Computed values

The reaction Si-H + NH3 → Si-NH2 + H2 of one molecule with one Si-H bond in amorphous silicon nitride with 20 at.% incorporated H (SiN:H, simulated as Si$_{44}$N$_{62}$H$_{26}$) (at one 1.48 Å bond picked as typical, with the attacked Si bonded to H at 1.48, N at 1.73, N at 1.74 and N at 1.81 Å, and the leaving H to 1 Si, with the molecule beside it, before it reacts) was studied in r2SCAN+rVV10 (remark: the glass is a bond-switching model), where its d(Si–H) between the attacked and leaving atoms equals 1.48 angstrom, its interatomic distance from the attacked Si center to the N of the reacting molecule equals 3.49 angstrom, its N–H distance (N from the molecule, H the transferred atom) equals 1.03 angstrom and its internuclear distance r between the leaving and transferred H atoms equals 2.75 angstrom.

The reaction Si-H + HF → Si-F + H2 of one molecule with one Si-H bond in hydrogenated amorphous silicon carbide (SiC:H) with 42% H (modelled as Si40C44H60) (at one 1.49 Å bond picked as typical, with the attacked Si bonded to 2 H and 2 C, and the leaving H to 1 Si, with the molecule beside it, before it reacts) was studied in r2SCAN+rVV10 (remark: the glass is a bond-switching model), where its d(Si–H) between the attacked and leaving atoms equals 1.49 angstrom, its interatomic distance from the attacked Si center to the F of the reacting molecule equals 3.31 angstrom, its F–H distance (F from the molecule, H the transferred atom) equals 0.97 angstrom and its internuclear distance r between the leaving and transferred H atoms equals 2.80 angstrom.